Computed values

| Compound | Space group | Theory | Result |
|---|---|---|---|
| monoclinic La$_3$NSe$_3$ | P2$_1$/c | r2SCAN+rVV10 | minimum lanthanum–nitrogen bond distance d$_{min}$ 2.29 Å; minimum lanthanum–selenium bond distance d$_{min}$ 3.00 Å |
| Fr2KAs | P63/mmc | r2SCAN+rVV10 | E$_{form}$ -0.42 eV per atom |
| hexagonal NdAuGe | P6$_3$mc | DFT (r2SCAN) | unscreened Drude plasma frequency ħω_p 2.07 eV; smallest principal Drude plasma energy ħω_p 1.46 eV; energy of the lowest-lying plasmon 13.08 eV; plasmonic quality factor −ε$_1$/ε$_2$ at 633 nm 0.31; solar absorptance α$_s$ (opaque) 45 %; daylight transmittance of a 10 nm film 27 % |
| monoclinic Mo$_3$Ni$_2$Pt$_4$ | C2/m | DFT (r2SCAN) | electronic density of states at the Fermi level N(E$_F$) 0.82 per eV per atom |